Al-doped SiGe (F-43m, 8.7×10²⁰ cm⁻³, 3.7% of Si sites substituted) (ordered alloy phase, periodic dopants in the neutral charge state, undoped r2SCAN lattice vectors, spin-orbit effects omitted) was studied in TASK on r2SCAN geometries (remark: the same calculation in HSE06 missed its lab check), where its conductivity effective mass of the undoped host with the same number of holes in the rigid-band model equals 0.301 m_0 and its unscreened plasma energy E_p for an equal density of holes in the frozen band structure of the undoped crystal equals 1.99 eV.
The reaction F(g) → F(surface) on Mo(110), with half a layer of O in threefold hollows (2×1), after adsorbing 21.5 F per nm² (1.12 nm² cell) was studied in r2SCAN+rVV10 (remark: this method missed its lab check; a rebuilt layer, which a real surface needn't reach), where its average reaction energy from zero to this coverage equals -4.45 eV.
Within DFT (r2SCAN), P at the O position in monoclinic IGZO (InGaZnO4) (P2/m, monoclinic) (cation-ordered model, O sublattice site surrounded by 2 Ga + 2 Zn at 2.03 Å on average, spin moment 0 μB at charge +1 and 1 μB at charge 0, higher-energy local minimum at charge +1) (remark: one charge is never the lowest (negative U); such values missed their lab check) is found to have a relaxation energy in charge state +1, from the equilibrium geometry of charge state 0 of 1.00 eV.
the gas-phase reaction BCl2(NHiPr) → BCl2 + NHiPr was studied in ωB97M(2)//PBE0-D3(BJ) (remark: not checked against measurements), where its bond dissociation enthalpy, ΔH_298 equals 558.3 kJ/mol.
the beryllium–gallium neutral-atom pair in isolation (classical trajectories on the repulsive branch of the lowest potential curve found, at the stated c.m. energy) was studied in scalar-relativistic r2SCAN (remark: not checked against measurements), where its momentum transfer cross-section σ_mt at a collision energy of 100 eV equals 1.86 Å², its momentum transfer cross-section σ_mt at a collision energy of 300 eV equals 0.979 Å², its momentum transfer cross-section σ_mt at a collision energy of 1000 eV equals 0.410 Å² and its momentum transfer cross-section σ_mt at a collision energy of 3000 eV equals 0.160 Å².
the nitrogen–lead neutral-atom pair in isolation (lowest state found, referenced to the free atoms) was studied in scalar-relativistic CCSD(T) (remark: not checked against measurements), where its two-body interaction energy at 0.7 Å separation equals 303.5 eV.
Within RPBE//rev-vdW-DF2, the surface reaction cyclo[C(CC)CCHCHCHCH](ads) → cyclo[C(CC)CCCHCHCH](ads) + H(ads) on Ru(10-15) (remark: not checked against measurements) is found to have a surface reaction energy ΔE, each adsorbate in its own cell of 0.05 eV.
Within r2SCAN with a full core hole, an O atom (of a hydroxyl; neighbours Zn at 2.04 Å (which has 5 O), Zn at 2.10 Å (4 O), In at 2.32 Å (6 O); H at 0.970 Å; 0.97 Å from the defect) at interstitial H (charge +1; as a hydroxyl; nearest metals Zn at 2.4 Å, Zn at 2.4 Å, Zn at 2.4 Å, In at 2.5 Å and In at 2.7 Å) in amorphous ternary oxide containing indium and zinc in a mole ratio of 1 to 3 (remark: such values missed their lab check; a learned potential made the glass) is found to have a ΔE_onset (O K-edge XAS, relative to the same atom without the defect) of 1.88 eV and a change in oxygen K-edge X-ray absorption centroid energy from that of the same atom without the defect of 0.67 eV.
the gas-phase reaction PH2(NEt2) → PH2(NHEt) + C2H4 was studied in ωB97M-V//PBE0-D3(BJ) (remark: not checked against measurements), where its reaction enthalpy at 298 K equals 72.6 kJ/mol, its reaction Gibbs free energy at 298 K and 1 bar equals 24 kJ/mol, its reaction Gibbs free energy at 500 K and 1 bar equals -11 kJ/mol and its reaction Gibbs free energy at 700 K and 1 bar equals -44 kJ/mol.
Within hybrid DFT (HSE06), wurtzite GaN with Mg on 33.3% of the cation sites and Nb on 16.7% of the cation sites (stress-free, one quasi-random Ga24Mg16Nb8N48 cell) (remark: the same calculation in r2SCAN+rVV10 missed its lab check) is found to have a basal-plane high-frequency permittivity ε_∞,11, 3 ∥ c of 5.38 and an optical dielectric constant along the c-axis of 5.59.
Within ωB97M-V//ωB97X-D3(BJ), the gas-phase dissociative electron attachment e⁻ + Ir(Me-amd) → Ir + Me-amd⁻ (Me-amd: N,N'-dimethylacetamidinato) (remark: not checked against measurements; includes a large, rough spin-orbit shift) is found to have a minimum energy thermochemically required for the reaction at 0 K of 1.24 eV.
Within r2SCAN with semicore states, an O atom (bonded to 3 Ga at 1.83 to 2.11 Å) in Ga2O3 in the amorphous phase (quenched sample no. 4, free of defects) (remark: such values missed their lab check; a learned potential made the glass) is found to have a ¹⁷O quadrupolar coupling constant C_Q of 5.20 MHz.